PET-OMAD-S (machine-learned potential) predicts that V6W (R-3) has an elastic constant C44 of 40.28 GPa, a ν_VRH of 0.429, a longitudinal sound velocity v_l (polycrystalline) of 4.992 km/s, a polycrystalline shear wave velocity of 1.758 km/s and a Debye temperature from elastic constants of 250.6 K.

PET-OMat-S (machine-learned potential) gives Ta2Mn4GeSi (P4/mmm) (fixed V2Mn4GeSi cell) an elastic constant C44 of 116.5 GPa, a ν_VRH of 0.318, a longitudinal sound velocity v_l (polycrystalline) of 6.447 km/s, a polycrystalline shear wave velocity of 3.329 km/s and a Debye temperature from elastic constants of 487.3 K.